Calculations on the (001) surface of RhCo2 (Immm) (15.4 Å film) with PBEsol yield a total magnetic moment per atom of 1.42 μB/atom.
With LDA, we obtain for an ultrathin sheet of CdCl2-type cobalt dichloride (2 ML) a total magnetic moment per atom of 1.00 μB/atom.
With PBEsol, we obtain for trigonal Ni$_{3}$Co$_{3}$PdFe$_{2}$ (P31m) a total magnetic moment per atom of 1.41 μB/atom.
Calculations on a (11-20) film of CoAg (about 8 Å thick, with Pd for the outermost Ag) with PBEsol yield a total magnetic moment per atom of 0.93 μB/atom.
Calculations on orthorhombic NiPdFe (Imm2) with BLYP yield a total magnetic moment per atom of 1.24 μB/atom.
Calculations on the (010) monoclinic CoLiF$_{4}$ surface (P2$_{1}$/c) (4.8 Å thick film) with PBE (remark: not the ground state) yield a total magnetic moment per atom of 0.67 μB/atom.
Calculations on the (110) orthorhombic NiPd$_{2}$Co surface (Pmmm) (8.5 Å thick film) with PBEsol yield a total magnetic moment per atom of 0.87 μB/atom.
With PBE, we obtain for Fe4Pt5Ni7 (Cmm2) a total magnetic moment per atom of 1.19 μB/atom.